{"formula": "YPtGa4", "sg": "Cmcm", "case": "(110)-oriented surface, 8.1 Å film", "xc": "r2SCAN+SOC", "remark": "doubtful: it includes the strain energy of another functional's geometry", "specific surface energy [J/m^2]": 1.24}
{"formula": "AuAl", "sg": "Pnma", "case": "(010)-oriented surface, 7.0 Å film", "xc": "DFT (PBEsol)", "specific surface energy [J/m^2]": 1.26}